DFT results

Within r2SCAN+rVV10, the CuAu(101)–tetragonal zirconia-type HfO2(101) interface (remark: this method failed a lab check: a work of adhesion's change between two substrates) is found to have a work of separation of 0.83 J/m², a work of adhesion (at most twice the metal's surface energy) of 0.83 J/m² and a contact angle of 114 degrees.
the cubic TiC(100)/trigonal Ge2Sb2Te5(0001) interface was studied in r2SCAN+rVV10 (remark: this method failed a lab check: work of separation), where its work of separation equals 0.45 J/m².
the cubic PrCd(100)/cubic HoS(100) interface was studied in r2SCAN+rVV10, where its work of separation equals 1.87 J/m², its shortest distance across equals 2.84 Å and its contact potential equals 0.45 eV.
Within r2SCAN+rVV10, the orthorhombic CuSe2(010)/rhombohedral KLaO2(10-14) interface (remark: this method failed a lab check: work of separation) is found to have a work of separation of 0.54 J/m².
the cubic ThSe(100)/hexagonal Ru(10-10) interface was studied in r2SCAN+rVV10, where its work of separation equals 3.52 J/m², its shortest distance across equals 2.57 Å and its contact potential equals -2.11 eV.
P3m1 CuScS2(11-20) on Pnma BaCeO3(010) was studied in r2SCAN+rVV10, where its work of separation equals 1.44 J/m², its shortest distance across equals 1.98 Å and its interface dipole equals 2.98 eV.
Within r2SCAN+rVV10, the cubic NiAl(110)/orthorhombic PtSi(101) interface is found to have a work of separation of 3.13 J/m², a shortest distance across of 2.36 Å and a contact potential of -0.18 eV.
Within r2SCAN+rVV10, C2/m CuAl(001) on Fm-3m Pt(100) is found to have a work of separation of 5.71 J/m², a shortest distance across of 2.45 Å and a contact potential of -1.88 eV.
Within r2SCAN+rVV10, R-3m As(0001) on Pm-3m Ca3SnO(110) (remark: this method failed a lab check: work of separation) is found to have a work of separation of 0.85 J/m².
the tetragonal PdHg(110)/cubic HfN(100) interface was studied in r2SCAN+rVV10, where its work of separation equals 2.06 J/m², its shortest distance across equals 2.27 Å and its contact potential equals 2.33 eV.
the cubic LaCd(110)/orthorhombic TaB(010) interface was studied in r2SCAN+rVV10, where its work of separation equals 3.63 J/m², its shortest distance across equals 2.78 Å and its contact potential equals -1.22 eV.
Pnma PtSi(100) on Imma SiB3(110) was studied in r2SCAN+rVV10 (remark: this method failed a lab check: work of separation), where its work of separation equals 2.61 J/m².
the cubic CoGa(110)/hexagonal CdSe(11-20) interface was studied in r2SCAN+rVV10 (remark: this method failed a lab check: work of separation), where its work of separation equals 1.09 J/m².
the monoclinic V2O5(001)/monoclinic NdCuS2(001) interface was studied in r2SCAN+rVV10, where its work of separation equals 0.80 J/m², its shortest distance across equals 2.35 Å and its interface dipole equals 2.05 eV.
the hexagonal Be(10-10)/triclinic HfZrO4(101) [baddeleyite (-101)] interface was studied in r2SCAN+rVV10 (remark: this method failed a lab check: work of separation), where its work of separation equals 1.42 J/m².
the rhombohedral Bi2Te3(0001)/orthorhombic Ge2ON2(110) interface was studied in r2SCAN+rVV10, where its work of separation equals 0.49 J/m², its shortest distance across equals 2.70 Å and its interface dipole equals -1.19 eV.